Computed values

PdNi5 in P-62m by EAM (force field) => Voigt–Reuss–Hill shear modulus 61.42 GPa, Young's modulus (Voigt–Reuss–Hill average) 162.7 GPa, C11 264.8 GPa, C12 134.7 GPa, C13 86.04 GPa, C33 252.7 GPa
Ba3ScPt4 in P4/mmm, tetragonal by mBEEF => DOS near E_F (about ±0.2 eV) 0.262 states/eV per atom